Within PET-MAD-S 1.6 (machine-learned potential), MgBeZn4S6 (Cm) is found to have a compression modulus of 75 GPa.